TASK predicts that HfGeO4 in I41/a has an absorption edge at α = 10 μm⁻¹ of 6.258 eV, a reflectivity R(λ = 589 nm) of 10.39 %, a n(589 nm) of 1.952, an extinction coefficient κ (λ = 589 nm) of 0.000, a n(193 nm) of 2.524 and an extinction coefficient κ (λ = 193 nm) of 0.286.

rev-vdW-DF2 predicts that HfZrSSe3 in Pm has an absorption edge at α = 10 μm⁻¹ of 1.371 eV, a reflectivity R(λ = 589 nm) of 53.05 %, a n(589 nm) of 3.253, an extinction coefficient κ (λ = 589 nm) of 3.102, a n(193 nm) of 1.760 and an extinction coefficient κ (λ = 193 nm) of 1.867.

EV93 predicts that Mg2ZnAs2 in P3m1 has an absorption edge at α = 10 μm⁻¹ of 1.994 eV, a reflectivity R(λ = 589 nm) of 41.34 %, a n(589 nm) of 4.495, an extinction coefficient κ (λ = 589 nm) of 0.673, a n(193 nm) of 0.972 and an extinction coefficient κ (λ = 193 nm) of 2.499.

TASK predicts that Cd2OTe in I-42d has an absorption edge at α = 10 μm⁻¹ of 2.584 eV, a reflectivity R(λ = 589 nm) of 20.56 %, a n(589 nm) of 2.617, an extinction coefficient κ (λ = 589 nm) of 0.308, a n(193 nm) of 2.157 and an extinction coefficient κ (λ = 193 nm) of 1.304.

DFT-PBEsol gives gallium phosphate in I-4 an absorption edge at α = 10 μm⁻¹ of 6.130 eV, a reflectivity R(λ = 589 nm) of 5.632 %, a n(589 nm) of 1.622, an extinction coefficient κ (λ = 589 nm) of 0.000, a n(193 nm) of 2.059 and an extinction coefficient κ (λ = 193 nm) of 0.280. Measurements on GaPO4 (quartz type, P3121) find a refractive index of 1.603 (at 589 nm).

revM11 gives NaScS2 in P3m1 an absorption edge at α = 10 μm⁻¹ of 8.853 eV, a reflectivity R(λ = 589 nm) of 9.417 %, a n(589 nm) of 1.885, an extinction coefficient κ (λ = 589 nm) of 0.000, a n(193 nm) of 2.126 and an extinction coefficient κ (λ = 193 nm) of 0.000.

DFT (LDA) gives B2AsP in P-4m2 (superlattice period 4 + 4) an absorption edge at α = 10 μm⁻¹ of 3.408 eV, a reflectivity R(λ = 589 nm) of 29.43 %, a n(589 nm) of 3.371, an extinction coefficient κ (λ = 589 nm) of 0.004, a n(193 nm) of 2.506 and an extinction coefficient κ (λ = 193 nm) of 3.517.

DFT-PBEsol gives SrCdBiH in P4/nmm an absorption edge at α = 10 μm⁻¹ of 1.440 eV, a reflectivity R(λ = 589 nm) of 48.30 %, an extinction coefficient κ (λ = 589 nm) of 2.048, a n(193 nm) of 0.735 and an extinction coefficient κ (λ = 193 nm) of 1.731.